First-principles data

| crystal | case | functional | remark | reactive adsorption energy relative to the gas-phase molecule (negative = exothermic) [eV] |
|---|---|---|---|---|
| SiH2Cl2 on the bare 4H-SiC(11-20) surface | coverage 0.93 per nm², reacted: split into SiH2Cl (on C and Si) and Cl (on Si), 1 Si-Cl bond opened | r²SCAN+rVV10 | this method missed its lab check; other products may be lower | -3.29 |